According to WC, Mo2 Ru4 Si5 Ti1 [I4/mmm] (remark: doubtful: it includes the strain energy of another functional's geometry) has a mixing energy relative to Ti3MoRu2 and Si3MoRu2 in the P4/mmm structure of -71.65 meV atom⁻¹.